Computed values

Q: What does r2SCAN give for BiYK<sub>2</sub>Se<sub>3</sub>S (space group Pm, No. 6)?
A: The volume is 29.0 Å³/atom.

Q: What does r2SCAN+rVV10+SOC give for Al<sub>3</sub>Ru<sub>2</sub> (space group I4/mmm, No. 139) (under uniaxial strain of +2% in the [100] direction)?
A: The volume is 13.6 Å³/atom.

Task: estimate the LDA result for NiZnNbTa (space group P4mm, No. 99).
Answer: volume 14.2 Å³/atom

Q: What does SOGGA give for Pt<sub>2</sub>Te (space group P6<sub>3</sub>/mmc, No. 194)?
A: The volume is 18.9 Å³/atom.

Task: estimate the r2SCAN+D3(BJ)-ATM result for AlB4N5 (space group I-4m2) (at 2.5 GPa).
Answer: volume 6.6 Å³/atom

Q: What does HSE06 give for FeReB<sub>2</sub> (space group Amm2, No. 38) (remark: doubtful)?
A: The volume is 9.3 Å³/atom.

Q: What does PBEsol give for Mg3Be3Se4Te2 (space group P3m1)?
A: The volume is 23.2 Å³/atom.

Task: estimate the r2SCAN+D3(BJ)-ATM result for Ba<sub>3</sub>BrCl<sub>5</sub> (space group Amm2, No. 38).
Answer: volume 30.1 Å³/atom

Q: What does MACE-MPA-0 (machine-learned potential) give for Nb<sub>2</sub>WZr (space group Fm-3m, No. 225)?
A: The volume is 18.5 Å³/atom.

Q: What does PBEsol give for ordered Mg<sub>0.2</sub>Hg<sub>0.8</sub>Te (space group R3m, No. 160)?
A: The volume is 34.3 Å³/atom.

Task: estimate the r2SCAN+rVV10 result for Y6NiPdAg4 (space group C2/m).
Answer: volume 22.3 Å³/atom

Task: estimate the PBEsol result for Ti5Al (space group Cmmm).
Answer: volume 16.3 Å³/atom

Q: What does PET-OMAD-S+D3(BJ) (machine-learned potential) give for ordered MgBr<sub>0.5</sub>I<sub>1.5</sub> (space group Pm, No. 6)?
A: The volume is 29.5 Å³/atom.

Task: estimate the r2SCAN result for Bi<sub>2</sub>Sn<sub>3</sub>Cd<sub>3</sub>AsSb<sub>3</sub> (space group Cm, No. 8).
Answer: volume 34.9 Å³/atom

Task: estimate the HSE06 result for GaNiPtHf (space group F-43m, No. 216).
Answer: volume 15.3 Å³/atom

Q: What does r2SCAN give for Mo<sub>2</sub>BaK<sub>2</sub>O<sub>8</sub> (space group R-3m, No. 166) (under uniaxial strain of -1% in the [1-100] direction)?
A: The volume is 17.0 Å³/atom.